First-principles data

Q: What does r²SCAN give for Ta3NbN2 (P3m1)?
A: The volume is 13.4 Å³ per atom.

Q: What does r²SCAN give for Cd4STe3 (C2/m)?
A: The volume is 26.3 Å³ per atom.

Task: estimate the GGA-PBEsol result for Ir3Ga2Al (P4/mmm).
Answer: volume 13.6 Å³ per atom

Q: What does r²SCAN give for Ga4NP2As (I-42m)?
A: The volume is 18.1 Å³ per atom.

Q: What does r2SCAN+D3(BJ)-ATM+SOC give for SrCaAu2Sn2 (P-3m1)?
A: The volume is 24.9 Å³ per atom.

Q: What does LDA give for InSc3O6 (R-3)?
A: The volume is 12.2 Å³ per atom.

Task: estimate the PET-OMAD-S+D3(BJ) (machine-learned potential) result for 1T-SnSSe.
Answer: volume 22.3 Å³ per atom

Task: estimate the mBEEF result for LuAl2Si2 (P-3m1) (-0.8% biaxial strain in the (0001) plane).
Answer: volume 18.9 Å³ per atom